DFT results

Within DFT (PBEsol), Al4InGaP4As2 [Cm] (+1.5% uniaxial strain along [001]) is found to have an electron band mass of 0.33 m0.
Within ωB97X, Cs2BaCd2Te4 [#12] is found to have a calculated direct gap Eg,dir of 6.255 eV.
Within evGW0@r2SCAN, Cs4KCuO2Te [#123] is found to have a calculated direct gap Eg,dir of 2.021 eV.
ZrRh8 [#139] was studied in DFT (r2SCAN), where its ρ_calc equals 11.65 g/cm^3 and its cell length c equals 3.855 angstrom.
TaWRhNi5 [Amm2] was studied in OFR2 (remark: doubtful: it includes the strain energy of another functional's geometry), where its enthalpy of formation equals -0.24 eV/atom.
Cd2Hg2S3Se [#6] (-0.75% (010) biaxial strain) was studied in DFT-LDA, where its calculated bandgap equals 0.00 eV.
CdTiCl6 [R-3] was studied in DFT (PBEsol), where its bulk modulus equals 26 GPa.
Within hybrid DFT (HSE06), MgAu2Ga [#225] (at the lattice parameters of MgAu2Al) is found to have a N(E) within ~0.2 eV of EF of 0.216 states/eV per atom.
AgAl2S4 [#111] was studied in r2SCAN+D3(BJ)-ATM, where its volume equals 21.6 Å3/atom.
Sr2RhAl [#160] was studied in N12, where its calculated bandgap equals 0.00 eV.
W4CuAgGa2 [#6] was studied in optPBE-vdW, where its N(E) within ~0.2 eV of EF equals 0.462 states/eV per atom.
Within DFT (PBEsol), MnFeCo6 [#65] (remark: doubtful) is found to have an enthalpy of formation of 0.05 eV/atom.